First-principles data

Task: estimate the DFT-PBEsol result for a neutral Ag interstitial in KMo2AgC2 in P-6m2 (24-atom cell, from the pure elements).
Answer: defect formation enthalpy ΔH_f 1.3 eV

Q: What does MACE-MPA-0 (machine-learned potential) give for a neutral Si interstitial (Si_i) in Si3Ge5 in P-43m (32-atom supercell, Si-rich conditions)?
A: The defect formation enthalpy ΔH_f is 2.7 eV.

Task: estimate the MACE-MPA-0+D3(BJ) (machine-learned potential) result for a neutral Se monovacancy (V_Se) in Sb2SeTe2 in R3m (35-atom cell, chemical potentials of the pure elements).
Answer: defect formation enthalpy ΔH_f 1.3 eV

Task: estimate the DFT (LDA) result for a neutral O monovacancy (V_O) (next to 4 Al) in Al4SnO8 in C2/m (39-atom cell, chemical potentials of the pure elements) (remark: doubtful: it includes the strain energy of another functional's geometry).
Answer: defect formation enthalpy ΔH_f 7.2 eV

Q: What does r2SCAN+rVV10 give for a neutral Nb monovacancy (V_Nb) in NbWS2Te2 in P-6m2 (24-atom cell, chemical potentials of the pure elements) (remark: doubtful: it includes the strain energy of another functional's geometry)?
A: The defect formation enthalpy ΔH_f is 1.7 eV.

Task: estimate the DFT (LDA) result for neutral F at an interstitial site (F_i) in MgZnO2 in R-3m (28-atom cell, chemical potentials of the pure elements).
Answer: defect formation enthalpy ΔH_f 1.8 eV

Q: What does DFT-PBE give for a neutral W vacancy (site 3 of 3) in W3MoSSe7 in P3m1 (36-atom cell, from the pure elements) (remark: doubtful: it includes the strain energy of another functional's geometry)?
A: The defect formation enthalpy ΔH_f is 4.9 eV.

Q: What does PET-OMAD-S+D3(BJ) (machine-learned potential) give for a neutral Sn antisite on the Si site (Sn_Si) (next to 4 Sn) in Sn3Ge4Si3 in R3m (30-atom cell, chemical potentials of the pure elements)?
A: The defect formation enthalpy ΔH_f is 0.1 eV.

Task: estimate the DFT-PBEsol result for a neutral O monovacancy (V_O) (3-fold site) in zinc tungstate in P2/c (24-atom cell, chemical potentials of the pure elements).
Answer: defect formation enthalpy ΔH_f 4.9 eV

Task: estimate the r2SCAN+rVV10 result for a neutral Se antisite on the S site (Se_S) (site 1 of 5) in Sn4S5Se3 in P1 (24-atom cell, chemical potentials of the pure elements) (remark: doubtful: it includes the strain energy of another functional's geometry).
Answer: defect formation enthalpy ΔH_f 0.3 eV

Q: What does DFT-r2SCAN give for neutral H at an interstitial site (H_i) in Zr4WC5 in R-3m (30-atom cell, chemical potentials of the pure elements)?
A: The defect formation enthalpy ΔH_f is 0.6 eV.

Q: What does DFT-PBE give for a neutral N monovacancy (V_N) in HfNbCN in P3m1 (36-atom cell, chemical potentials of the pure elements)?
A: The defect formation enthalpy ΔH_f is 2.3 eV.